PBEsol (partly with r²SCAN force constants) + T-matrix and Boltzmann transport gives a substitutional La dopant (La$_\text{C}$) in diamond (C) (q = -1, defect density 1×10²⁰ cm⁻³, without phonon-carrier scattering) (remark: the same calculation in r2SCAN missed its lab check on dopants that give free carriers; from a small supercell, whose images affect the defect strongly) an average defect scattering rate of 4 THz phonons from mass contrast alone of 11 ns⁻¹, an average defect scattering rate of 6 THz phonons from mass contrast alone of 360 ns⁻¹, an average defect scattering rate of 8 THz phonons from mass contrast alone of 510 ns⁻¹, an average defect scattering rate of 12 THz phonons from mass contrast alone of 85 ns⁻¹, an average defect scattering rate of 16 THz phonons from mass contrast alone of 57 ns⁻¹ and an average defect scattering rate of 24 THz phonons from mass contrast alone of 80 ns⁻¹.
r²SCAN+rVV10 predicts that an inhibitor layer of butyl(dimethylamino)dimethylsilane (bound by SiMe2(nBu)(NMe2) + H* → SiC6H15* + C2H7N) on amorphous HfO$_{2}$ surface bearing 6.7 OH groups per nm² (surface cell area 1.19 nm², 0.8 molecules nm⁻²) (remark: one patch of a glass that a learned potential made) has a highest occupied state of the slab referenced to the vacuum level of -5.74 eV and a conduction-band edge of the slab with respect to the vacuum level of -1.45 eV.
DFT-r2SCAN predicts that the Σ3 (22-1)/(001)[1-10] asymmetric tilt grain boundary in L12 Al3Sc has a d$_{min}$(Al-Al) of 2.52 angstrom, a d$_{min}$(Al-Sc) of 2.80 angstrom and a d$_{min}$(Sc-Sc) of 3.68 angstrom.
HSE06 ΔSCF on r²SCAN+rVV10 geometries gives a surface Ga atom (bonded to 3 N, and to F of the adsorbate; level with the adsorbate-free surface's top heavy atom) beside reacted HF (split into F (on Ga) and H (on N)) on bare, unpassivated (10$\bar{1}$0) GaN (coverage 1.01 × 10¹⁴ cm⁻²) (remark: its lab check passed, but had no case like this; its calibration, in a metal, may not carry over; other products may be lower) an E$_{B}$(Ga 2p3/2) (adsorbate-free surface E$_{vac}$ = 0, calibrated to one experimental line) of 1121.97 eV.